DFT results

PET-OMat-S (machine-learned potential) gives NiReS4 (#65) (remark: without LO-TO splitting) a highest Γ-point phonon frequency of 411 cm⁻¹.
r2SCAN+D3(BJ) predicts that Si2HCl5 (P21/c) (at 1 GPa) (remark: without LO-TO splitting) has a highest Γ-point phonon frequency of 2298 cm⁻¹.
PBEsol predicts that Mg3GaN3 (#194) (remark: without LO-TO splitting) has a highest Γ-point phonon frequency of 851 cm⁻¹.
PET-OMat-S (machine-learned potential) predicts that Ta5W4Ru (#123) (remark: without LO-TO splitting) has a highest Γ-point phonon frequency of 205 cm⁻¹.
PET-OMat-S (machine-learned potential) predicts that Ca2WTiO6 (#12) (remark: without LO-TO splitting) has a highest Γ-point phonon frequency of 774 cm⁻¹.
PET-OMat-S (machine-learned potential) gives CoPtNiSi3 (#25) (remark: doubtful: it relaxed to a cell whose proportions differ from the given one's by over 8%; without LO-TO splitting) a highest Γ-point phonon frequency of 409 cm⁻¹.
MACE-MPA-0 (machine-learned potential) predicts that RhCo2Ru2Al5 (#123) (remark: without LO-TO splitting) has a highest Γ-point phonon frequency of 350 cm⁻¹.
MEAM (force field) predicts that CoCu (R-3m) (remark: without LO-TO splitting) has a highest Γ-point phonon frequency of 231 cm⁻¹.
MACE-MPA-0 (machine-learned potential) predicts that Mn2Co3Al (P-3m1) (remark: without LO-TO splitting) has a highest Γ-point phonon frequency of 338 cm⁻¹.
PBEsol predicts that YMnIn (#12) (remark: without LO-TO splitting) has a highest Γ-point phonon frequency of 372 cm⁻¹.
EAM (force field) predicts that CoPt (Amm2) (remark: without LO-TO splitting) has a highest Γ-point phonon frequency of 263 cm⁻¹.
PET-OMAD-S (machine-learned potential) predicts that Na2SrCdSb2 (P-4m2) (remark: without LO-TO splitting) has a highest Γ-point phonon frequency of 172 cm⁻¹.
r2SCAN predicts that Y3FeInS7 (#173) (remark: without LO-TO splitting) has a highest Γ-point phonon frequency of 384 cm⁻¹.
PBEsol predicts that Co4Ga3Sn (#166) (remark: without LO-TO splitting) has a highest Γ-point phonon frequency of 236 cm⁻¹.
SevenNet-0 (machine-learned potential) gives Ca3In2O5Se (#123) (remark: without LO-TO splitting) a highest Γ-point phonon frequency of 650 cm⁻¹.
PET-MAD-S 1.6 (machine-learned potential) gives La2Pt4InPb3 (#115) (remark: without LO-TO splitting) a highest Γ-point phonon frequency of 166 cm⁻¹.
PET-OMat-S (machine-learned potential) gives LaAu4Sn3 (#123) (remark: without LO-TO splitting) a highest Γ-point phonon frequency of 184 cm⁻¹.
GFN1-xTB (tight binding) gives a freestanding sheet of TiSSe (remark: without LO-TO splitting) a highest Γ-point phonon frequency of 307 cm⁻¹.
PBEsol predicts that HfAgGe2 (P4/nmm) (remark: without LO-TO splitting) has a highest Γ-point phonon frequency of 213 cm⁻¹.
PBEsol gives CaMnF6 (#149) (remark: without LO-TO splitting) a highest Γ-point phonon frequency of 614 cm⁻¹.
rVV10 predicts that V2TiMoS8 (Pmm2) (remark: without LO-TO splitting) has a highest Γ-point phonon frequency of 400 cm⁻¹.
HSE06+D3(BJ) predicts that C10H10Cl4N2Pt (#12) (remark: without LO-TO splitting) has a highest Γ-point phonon frequency of 3284 cm⁻¹.
PBEsol gives Hf2FeCd (#123) (remark: without LO-TO splitting) a highest Γ-point phonon frequency of 173 cm⁻¹.
PET-MAD-S 1.6 (machine-learned potential) predicts that CsBiH (#12) (remark: without LO-TO splitting) has a highest Γ-point phonon frequency of 1653 cm⁻¹.
PET-OMat-S (machine-learned potential) predicts that ErPdAs (#216) (remark: without LO-TO splitting) has a highest Γ-point phonon frequency of 153 cm⁻¹.
rigid-ion Morse (force field) predicts that TiSiO4 (Cmmm) (remark: without LO-TO splitting) has a highest Γ-point phonon frequency of 953 cm⁻¹.
MACE-MPA-0 (machine-learned potential) gives SbGaNAs (#25) (remark: doubtful: it relaxed to a cell whose proportions differ from the given one's by over 8%; without LO-TO splitting) a highest Γ-point phonon frequency of 445 cm⁻¹.
PET-MAD-S 1.6 (machine-learned potential) gives SrHgSn2 (#63) (remark: without LO-TO splitting) a highest Γ-point phonon frequency of 166 cm⁻¹.
PET-MAD-S 1.6 (machine-learned potential) predicts that In2AlP2As (#8) (remark: without LO-TO splitting) has a highest Γ-point phonon frequency of 409 cm⁻¹.
MACE-MPA-0 (machine-learned potential) predicts that HfZrCoSi2 (I-4m2) (remark: without LO-TO splitting) has a highest Γ-point phonon frequency of 510 cm⁻¹.
r2SCAN gives AuGaClBr3 (#1) (remark: without LO-TO splitting) a highest Γ-point phonon frequency of 392 cm⁻¹.
SevenNet-l3i5 (machine-learned potential) predicts that EuCu2Al (#166) (remark: without LO-TO splitting) has a highest Γ-point phonon frequency of 301 cm⁻¹.